DFT results

With r2SCAN, we obtain for BaTiN2 (P4/nmm) a mean atomic volume of 16.0 Å³ per atom.

Calculations on Al3In2P4Sb (P1) with HSE06 yield a mean atomic volume of 24.0 Å³ per atom.

Calculations on LaNiCuSi2 (I-4m2, #119) with r2SCAN+rVV10 yield a mean atomic volume of 16.5 Å³ per atom.

Calculations on GePb2Te3 (P-3m1, #164) with r2SCAN0 yield a mean atomic volume of 31.5 Å³ per atom.

Calculations on GaAl3P3Sb (Pmm2) with GFN1-xTB (tight binding) yield a mean atomic volume of 22.5 Å³ per atom.

Calculations on Ga4P2AsSb (P3m1, #156) with PBEsol yield a mean atomic volume of 22.7 Å³ per atom.

Calculations on Sr2Ag (Pnnm, #58) with r2SCAN+SOC yield a mean atomic volume of 43.6 Å³ per atom.

Calculations on Nb2BP (P63/mmc, #194) with r2SCAN+SOC yield a mean atomic volume of 14.2 Å³ per atom.